Calculated properties

Calculations on Ba8Y4Cu12O25 (space group Pmmm, #47) with r²SCAN yield an electronic density of states at the Fermi level N(E_F) of 0.20 per eV per atom. With r²SCAN, we obtain for PdSbO4 (space group Cmmm, #65) an electronic density of states at the Fermi level N(E_F) of 0.188 per eV per atom. Calculations on ordered Ta0.25Nb0.75N (space group P-6m2, #187) with r²SCAN yield an electronic density of states at the Fermi level N(E_F) of 0.05 per eV per atom. Calculations on Sc5Te6Se2 (space group C2/m, #12) with r2SCAN+rVV10 yield an electronic density of states at the Fermi level N(E_F) of 0.284 per eV per atom. With r²SCAN, we obtain for ThNiGe (space group P63/mmc) an electronic density of states at the Fermi level N(E_F) of 0.42 per eV per atom. Calculations on Ir2TlAs2 (space group I4/mmm, #139) with r²SCAN yield an electronic density of states at the Fermi level N(E_F) of 0.20 per eV per atom. Calculations on Al8Mo11ReN24 (space group Amm2, #38) with r²SCAN yield an electronic density of states at the Fermi level N(E_F) of 0.11 per eV per atom. Calculations on Na2Sr3LaCuZn4Si5 (space group R3m, #160) with r2SCAN+rVV10 yield an electronic density of states at the Fermi level N(E_F) of 0.21 per eV per atom. Calculations on NiAg6Au17 (space group Immm, #71) with r²SCAN yield an electronic density of states at the Fermi level N(E_F) of 0.28 per eV per atom.